crystal, system, method, remark, average length of the bond from H2O to its 1 coordinating metal ion at the positive polar termination [Å], mean Bader charge of H2O ligands bound to 1 cation on the face at the positive end of the polarization [e]
"freestanding (101)-oriented HfO2 thin film 8 cation layers thick, cut from the ferroelectric orthorhombic Pca2_1 phase", "polar axis along c, 3 HCl adsorbed on each surface per 36 Å² cell", r2SCAN+rVV10, not checked against measurements; it may have no barrier to the lower form; only metastable, 2.16, 0.05